Simulation summary

Pd3Bi2Se2 in C2/m, holes
functional: r²SCAN + spin-orbit coupling
remark: The undoped crystal's own electrons and holes change the coefficient by 10 μV/K or more up to 10²¹ per cm³ at 300 K, up to 10²¹ at 600 K and up to 10²¹ at 900 K, and the second set's often at heavier doping and lower temperature too. Those values, of which some even have their sign reversed, hang on the overlap, and on giving electrons and holes the same relaxation time. r2SCAN can close a real gap. HSE06 gives these bands no gap
absolute Seebeck coefficient S(T = 600 K) at doping level N = 1e+18 cm⁻³: -11 μV/K
absolute Seebeck coefficient S(T = 600 K) at doping level N = 1e+19 cm⁻³: -11 μV/K
absolute Seebeck coefficient S(T = 600 K) at doping level N = 1e+20 cm⁻³: -11 μV/K
absolute Seebeck coefficient S(T = 600 K) at doping level N = 1e+21 cm⁻³: -17 μV/K

InSe3 in P1
functional: DFT (r2SCAN)
index of refraction (polarization at polar angle 63° from z, azimuth 119° from x): 2.730
index of refraction (polarization at polar angle 82° from z, azimuth −147° from x): 2.889
index of refraction (polarization at polar angle 28° from z, azimuth −42° from x): 3.132

Zn2CdTe3 in Cc
functional: r²SCAN and r²SCAN+rVV10
ion-clamped dielectric constant: 7.76
ionic permittivity: 2.72
refractive index n: 2.79
Δn: 0.013
below-bandgap Fresnel reflectance: 0.222
electronic contribution to the polarizability: 29.9 Å³ per formula unit

Ba3Sb2 in P-3m1, at T = 300 K
functional: r²SCAN+rVV10
κ_ph: 1.2 W/mK
κ_L (isotopically pure): 1.2 W/mK
κ_ph with boundary scattering for 100 nm grains: 0.87 W/mK
lattice thermal diffusivity α_L: 1.3 mm²/s
C_V per unit volume: 0.93 MJ/(m³ K)
heat-capacity-weighted anharmonic linewidth-to-frequency ratio in percent: 3.2

double perovskite TiMgLa2O6, electron carriers
functional: r²SCAN + spin-orbit coupling
absolute Seebeck coefficient S(T = 900 K) at doping level N = 1e+18 cm⁻³: -822 μV/K
absolute Seebeck coefficient S(T = 900 K) at doping level N = 1e+19 cm⁻³: -623 μV/K
absolute Seebeck coefficient S(T = 900 K) at doping level N = 1e+20 cm⁻³: -426 μV/K
absolute Seebeck coefficient S(T = 900 K) at doping level N = 1e+21 cm⁻³: -231 μV/K

AgCuIn2Te4 in I-4
functional: HSE06 + spin-orbit coupling
Seebeck coefficient S (undoped, DOS scattering, 600 K): -623 μV/K
Seebeck coefficient S (undoped, DOS scattering, 900 K): -412 μV/K

LaSb5O12 in R-3m, at T = 300 K
functional: DFT (r2SCAN)
κ_ph: 5.3 W/mK
κ_L (isotopically pure): 5.3 W/mK
κ_ph with boundary scattering for 100 nm grains: 3.3 W/mK
lattice thermal diffusivity α_L: 2.4 mm²/s
C_V per unit volume: 2.22 MJ/(m³ K)
heat-capacity-weighted anharmonic linewidth-to-frequency ratio in percent: 1.5

ordered W0.25Mo0.75 in R-3m
functional: DFT (r2SCAN)
Drude plasma energy: 8.2 eV
rms electron speed at E_F: 0.90 ×10⁶ m/s
density of states at the Fermi level for both spins: 0.50 per eV per atom
electron–phonon coupling constant λ: 0.37
electron–phonon transport coupling constant λ_tr: 0.35
phonon energy at 50% of the integrated transport EPC strength λ_tr: 23 meV

LuYO2(O2) in Cm, at 600 K
functional: DFT (r2SCAN)
upper cut-off frequency enclosing 50% of the integrated spectral thermal conductivity κ(ω): 77 1/cm
upper cut-off frequency enclosing 90% of the integrated spectral thermal conductivity κ(ω): 194 1/cm

MoLi6N4 in P42/nmc
functional: DFT (r2SCAN)
lithium phonon band centre: 430 1/cm
molybdenum phonon band centre: 288 1/cm
nitrogen phonon band centre: 499 1/cm

HfMg6S8 in Fm-3m, electron carriers
functional: r²SCAN + spin-orbit coupling
absolute Seebeck coefficient S(T = 600 K) at doping level N = 1e+18 cm⁻³: -728 μV/K
absolute Seebeck coefficient S(T = 600 K) at doping level N = 1e+19 cm⁻³: -529 μV/K
absolute Seebeck coefficient S(T = 600 K) at doping level N = 1e+20 cm⁻³: -331 μV/K
absolute Seebeck coefficient S(T = 600 K) at doping level N = 1e+21 cm⁻³: -135 μV/K

NbO in Pm-3m
functional: DFT (r2SCAN)
remark: may be too low, without LO-TO splitting
maximum phonon frequency: 624 1/cm

Pr4K5Si4O16F in I-4
functional: DFT (r2SCAN)
remark: signs depend on the cell's orientation
electronic term of the EO tensor element r51: 0.07 pm/V
electronic term of the EO tensor element r13: 0.08 pm/V
electronic term of the EO tensor element r41: -0.02 pm/V
electronic term of the EO tensor element r63: -0.02 pm/V

Gd2NiO4 in I4/mmm
functional: r²SCAN+U
magnetic moment per atom: 0.0 μ_B/atom

PdB2O4 in I-42d
functional: DFT (r2SCAN)
F_vib(50 K): 116 meV/atom
F_vib(100 K): 116 meV/atom
F_vib(200 K): 112 meV/atom
F_vib(298 K): 104 meV/atom
F_vib(600 K): 53 meV/atom
F_vib(1000 K): -62 meV/atom

YSbSe3 in P21/m
functional: r²SCAN+rVV10
yttrium phonon band centre: 139 1/cm
antimony phonon band centre: 108 1/cm
selenium phonon band centre: 130 1/cm